Formula; Space group; System; Functional; Remark; Calculated band gap [eV]; experimental value
TiVN; P4/nmm; -; HSE06; -; 0.00; -
Ge₃As₂Sb; C2/m, No. 12; -; TASK; -; 0.82; -
Sc₅Sb₄S; I4/mmm, No. 139; (110) face, film 5.7 angstroms in thickness; HSE06; -; 0.00; -
BaGaSnH; P3m1; -; r2SCAN; -; 0.55; -
GaZnRhIr; F-43m, No. 216; (110) face, film 4.2 angstroms in thickness; HSE12; -; 0.00; -
SrSiS₃; Pm-3m, No. 221; -; r2SCAN+D3(BJ); -; 0.00; -
Au₄SrBa; P6/mmm, No. 191; (11-20) face, film 4.8 angstroms in thickness; PBEsol+D3(BJ); -; 0.00; -
PtNb₃Ta₂; Cmmm, No. 65; -; r2SCAN; -; 0.00; -
ZrAuGa; Pnma; (001) surface, 11.8 Å film; HISS; -; 0.00; -
CaBe2Ge2-type Pd₂SrSb₂; -; (100) face, film 13.9 angstroms in thickness; LDA; -; 0.00; bulk Pd2SrSb2 (CaBe2Ge2 type, P4/nmm): band gap 0 eV (a metal, no gap)
MgZrN2; I41/amd; (110) surface, 4.7 Å film; HSE06; -; 0.94; -
In₇Pd₂Sc; I4/mmm, No. 139; (100) face, film 9.0 angstroms in thickness; HSE06; -; 0.00; -
ZnMg₂O₃; -; (001) surface slab, ~13 Å thick ({100} of the parent cubic lattice); HSE12s; -; 3.45; -
ScNiSn; -; (100) film, about 10 Å thick; HSE06; -; 0.00; -
Mg8Ta3NbO18; P3; -; HSE06; -; 5.69; -
Bi₂In₂AuAg₃Sn₂; P3m1, No. 156; -; r2SCAN+D3(BJ)-ATM; -; 0.00; -
Zn₃Pd₂Sr₂; C2/m, No. 12; (010) face, film 10.3 angstroms in thickness; r2SCAN; -; 0.00; -
Pd₂La₂SiAs; P-6m2, No. 187; (11-20) face, film 8.6 angstroms in thickness; HSE06; -; 0.00; -
InAuSc; P-62m, No. 189; -; HSE06; -; 0.00; -
BiAgSr; F-43m, No. 216; -; HSE06; -; 0.00; -
NiPt₂Fe; -; (100) surface slab, ~9 Å thick, outermost Fe replaced by Ru; rev-vdW-DF2; -; 0.00; -
Sc2In2GaN5; Immm; -; r2SCAN+rVV10; -; 1.39; -
PH₄I; P4/nmm, No. 129; nanosheet, layer number N = 1; HSE06+D3; -; 4.86; -
Ir₄Sb₄Se₃S; R3, No. 146; -; revM11; -; 6.82; -
Lu₂Y₂S₃O₄; Amm2, No. 38; -; HSE06; -; 3.12; -
Fr4K2ICl5; P-3m1; -; TPSS; -; 3.88; -
HgZn₂S₃; Cmc2₁, No. 36; -; HSE06; -; 2.17; -
Zr₆C₄NO; C2/m, No. 12; -; PBEsol; -; 0.00; -
MnV₂Zr; Immm, No. 71; -; PBEsol; -; 0.00; -
BiLuO₄; P2/c, No. 13; (010) face, film 10.8 angstroms in thickness; EV93; doubtful: the cells may differ in a second way, such as a distortion that only some of them made, so their differences needn't come from the stated change; 1.18; -
RhBi4; P4/nbm; (110) surface, 6.6 Å film; LDA; -; 0.00; bulk RhBi4 (hexagonal): band gap 0 eV (a metal, no gap)
Sn₂Ag₂Au₃; C2/m, No. 12; (110) face, film 7.6 angstroms in thickness; PBEsol; -; 0.00; -